Computed values

RPBE//rev-vdW-DF2 predicts that the reaction MoHCp(CO)* → MoH(CO)* + (Cp)* on Mo(110) (remark: this method puts whole depositions too far uphill) has a reaction energy E<sub>rxn</sub>, non-interacting separate adsorbates of 0.66 eV.

PBEsol on HSE06 geometries predicts that C on N's site next to interstitial H in Si2N2O (space group Cmc21) (charge -1, spin 1/2, about C1 symmetry, nucleus: Si with 1 O at 1.64 Å, 2 N at 1.73 to 1.74 Å and 1 C at 1.78 Å, 2.44 Å from the atom with the most spin) (remark: this charge is never the stable one) has a Voronoi spin population of the atom of 0.027 electrons.